Simulation summary

| crystal | space group | system | functional | remark | result |
|---|---|---|---|---|---|
| intermetallic RuPt₄Pd₃ (1 0 0) surface | No. 139 | 3.9 Å film | HSE06 hybrid DFT | - | average DOS within approximately ±0.2 eV of the Fermi level 0.917 states/eV per atom |
| Ti₄AuC₂As (11-20) surface | No. 187 | 4.6 Å film | r²SCAN+SOC | doubtful: it includes the strain energy of another functional's geometry | γ_surf 2.14 J/m^2 |